Formula  Space group  System  Functional  Calculated bandgap energy [eV]
BiRuO₃  #221  -  PBEsol  0.00
GaAg₂Ca₃  #123  biaxially strained by +2% in the (100) plane  HSE06  0.00